harmonic transition-state theory on r2SCAN+rVV10//rev-vdW-DF2 gives WCl6(ads) → WCl5(ads) + Cl(ads) on WSi2(112) (tetragonal, Si termination, H precoverage 7.2 nm⁻²) (slab cell with a surface area of 1.24 nm²) (remark: the same calculation in rev-vdW-DF2 missed its lab check on clean surfaces' barriers; the layer rearranges into a higher form than its reference, and a lower one may exist; a ligand has nearly left the adsorbed molecule; no saddle, and the path may rise further; may be too fast, as any rise to the separated fragments isn't counted) a log10 k_fwd (s⁻¹) at 200 °C of 10.5, a log10 k_fwd (s⁻¹) at 300 °C of 10.8 and a log10 k_fwd (s⁻¹) at 400 °C of 11.1. r2SCAN+rVV10 gives the reaction W(CO)5* → W(CO)4* + CO* (further dissociation; following W(CO)6 → W(CO)5* + CO*; the grafted W is bonded to four Pt of the surface) on Pt(111) surface, no adsorbates or surface termination groups (in-plane supercell area 1.07 nm²) (remark: its electronic state is in doubt) an E_ZPE(TS) − E_ZPE(initial state) of 0.00 eV and a zero-point energy correction to the reaction energy of 0.02 eV. RPBE//r2SCAN+rVV10 predicts that the reaction O-AlBr2* + H2O → O-AlBr(OH)* + HBr (co-reactant's ligand exchange; following O-H* + AlBr3 → O-AlBr2* + HBr; the grafted Al is bonded to one O and one OH of the surface) on α-cristobalite SiO2(101) with a single-silanol surface concentration of 4.9 × 10¹⁴ cm⁻² (A_cell = 1.63 nm²) (remark: not checked against measurements; includes a rearrangement of the surface) has a reactant adsorption energy (negative if bound) of -0.80 eV. r2SCAN on HSE06 geometries predicts that the Zn-Be pair (Zn_Ga–Be_Ga) in GaN (charge -1, spin 1/2, about C1 symmetry, nucleus: Zn with 4 N at 1.97 to 2.30 Å, part of the defect, 2.3 Å from the atom with the most spin) (remark: the isotropic part lacks core polarization) has an a_iso(⁶⁷Zn) of -44.2 MHz and an axial component (A∥ − A_iso)/2 of the ⁶⁷Zn hyperfine tensor of 6.79 MHz. DFT (PBEsol) predicts that InP in P63mc (wurtzite-type, stretched along [2-1-10] with transverse and shear stresses relaxed to zero) (remark: the same calculation in r2SCAN missed its lab check) has a theoretical tensile strength, taken at the first true-stress peak of 10.1 GPa. LAK ΔSCF on r2SCAN geometries predicts that an In atom (neighbours O at 2.08, 2.10, 2.13, 2.19, 2.35 and 2.36 Å; nearest metal Ga at 3.16 Å) in amorphous In-Ga oxide (In:Ga = 2:1) (defect-free, quenched sample 4) (remark: not checked against measurements; a learned potential made the glass) has a XPS chemical shift ΔE_b of the In 3d level relative to its mean in the defect-free film of -0.24 eV. HSE06 ΔSCF predicts that an O atom (bonded to 3 Zr at 2.05 to 2.11 Å; 3.4 Å from the defect's centre; 4.9 Å into the amorphous ZrO2 from the interface) at interstitial H (charge +1; 4.1 Å into the amorphous ZrO2 from the interface) in a stack of all-amorphous ZrO2-on-Al2O3 stack (remark: atoms' shifts narrowly missed their lab check; one small model of the interface) has a ΔE_B(O 1s) referenced to the average line position inside the a-ZrO2 layer without the defect of 0.27 eV. r2SCAN molecular dynamics gives the recoil ejection of AlCl from the surface of initially clean Al(111) surface with Cl at a coverage of 3.6 × 10¹⁴ cm⁻² (kick along the outward normal to the group fragment of 1 Al and 1 Cl as a whole with ligands that it shared with its neighbours, which has 8 Al-Al and 1 Cl-Al bonds to the surface and whose Al lies 3.55 Å below the highest atom, 0.83 nm² cell at 0 K, one trajectory after a recoil of 4.001 eV) a greatest force pulling the fragment of 1 Al and 1 Cl back of 1.58 eV/Å, a rise of the fragment of 1 Al and 1 Cl at the greatest force of 1.37 Å, an angle of its flight from the normal (as the fragment of 1 Al and 1 Cl comes clear) of 27 degrees, a kinetic energy of its lateral motion (as the fragment of 1 Al and 1 Cl comes clear) of 0.11 eV, a kinetic energy of its rotation and vibration (as the fragment of 1 Al and 1 Cl comes clear) of 0.34 eV and a kinetic energy of the slab (as the fragment of 1 Al and 1 Cl comes clear) of 0.32 eV.